Calculated properties

With r2SCAN, we obtain for N diffusion along the coincidence interface of Rh(111) with N-terminated TiN(111) (matched at 16:13 surface cells, rotated by 13.9°, TiN strained by -0.4% and -0.4%) (remark: this method missed its lab check; an idealized interface) a N interstitial migration barrier along [-101] of 1.13 eV and a N interstitial migration barrier along [1-21] of 1.13 eV.
Calculations on N migration along the Σ5 (210)[001] symmetric tilt grain boundary in fcc Au with PBEsol (remark: the same calculation in r2SCAN missed its lab check; may depend on the cell's width) yield a N interstitial migration barrier along [1-20] of 0.55 eV.